Computed values

HSE06 gives an O vacancy near the interface of orthorhombic HfO₂(100) on amorphous SiO₂ (in orthorhombic HfO₂, 0.3 Å from interface 1) (remark: one site in one model; shallow levels aren't counted) a stable charge with the Fermi level at the VBM of orthorhombic HfO2 of 2 e and a stable charge with the Fermi level at the CBM of orthorhombic HfO2 of -2 e.
HISS predicts that an O vacancy near the interface of orthorhombic HfO2(100) on amorphous Al2O3 (3.9 Å into the amorphous Al2O3 from interface 2, at a site bonded to 3 Al) (remark: one site in one model; shallow levels aren't counted; a nearby site is lower; a lower state of another sort isn't counted; includes a wider rearrangement of the stack; a lower structure may be missing) has a stable charge with the Fermi level at the VBM of orthorhombic HfO2 of 2 e and a stable charge with the Fermi level at the CBM of orthorhombic HfO2 of 0.00 e.